ZrTiAuIn [P4mm]
functional: r²SCAN
field gradient Vzz (Zr): 2.96 ×10²¹ V/m²
field gradient's asymmetry (Zr): 0.00
quadrupole coupling size (Zr): 12.6 MHz
highest NQR line (Zr): 3.78 MHz
field gradient Vzz (Ti): 1.92 ×10²¹ V/m²
field gradient's asymmetry (Ti): 0.00

Cr15NiO24 [R3]
functional: r2SCAN+U
field gradient Vzz (Ni): -0.09 ×10²¹ V/m²
field gradient's asymmetry (Ni): 0.00
quadrupole coupling size (Ni): 0.351 MHz
highest NQR line (Ni): 0.175 MHz